Simulation summary

crystal  system  functional  d(Ti–I) for the bond formed by the reaction [angstrom]  Mayer bond order for the titanium–iodine bond established in the course of the reaction
transition state for gas-phase ligand exchange between MoO₂I₂ and TiCl₄ to give MoO₂ClI and TiCl₃I  spin multiplicity 1, reaction step 1/2  ωB97X-D3(BJ)  3.08  0.33